Calculated properties

Calculations on randomly placed Mo atoms on Si sites in Mo3Si (space group Pm-3n) (6.2 per 100 lattice sites, or 25% of the Si sites) with GGA-PBEsol yield a typical spacing from one silicon atom to the closest other silicon atom of 4.21 angstrom, a typical shortest Si–Mo distance for each Si atom of 2.70 angstrom and a typical spacing from one molybdenum atom to the closest other molybdenum atom of 2.43 angstrom.
With GGA-PBEsol, we obtain for random substitution of tantalum by silicon in TaN (space group #187) (concentration 12% on the tantalum sublattice, 5.9 per 100 sites overall) a typical spacing from one silicon atom to the closest other silicon atom of 3.07 angstrom, a typical shortest Si–Ta distance for each Si atom of 2.62 angstrom, a typical shortest Si–N distance for each Si atom of 1.89 angstrom, a typical spacing from one tantalum atom to the closest other tantalum atom of 2.86 angstrom, a typical shortest Ta–N distance for each Ta atom of 2.16 angstrom and a typical spacing from one nitrogen atom to the closest other nitrogen atom of 2.81 angstrom.
With GGA-PBEsol, we obtain for random substitution of tantalum by silicon in Ta2N (space group #164) (concentration 5% on the tantalum sublattice, 3.0 per 100 sites overall) (remark: many defects may have changed form on relaxing) a typical spacing from one silicon atom to the closest other silicon atom of 3.85 angstrom, a typical shortest Si–N distance for each Si atom of 2.01 angstrom, a typical shortest Si–Ta distance for each Si atom of 2.58 angstrom, a typical spacing from one nitrogen atom to the closest other nitrogen atom of 3.02 angstrom, a typical shortest N–Ta distance for each N atom of 2.15 angstrom and a typical spacing from one tantalum atom to the closest other tantalum atom of 2.94 angstrom.
With GGA-PBEsol, we obtain for randomly distributed Si vacancies in IrSi (space group #62) (concentration 12% on the silicon sublattice, 6.0 per 100 sites overall) (remark: a cell changed shape, which a film might not allow) a typical spacing from one silicon atom to the closest other silicon atom of 2.65 angstrom, a typical shortest Si–Ir distance for each Si atom of 2.39 angstrom and a typical spacing from one iridium atom to the closest other iridium atom of 2.86 angstrom.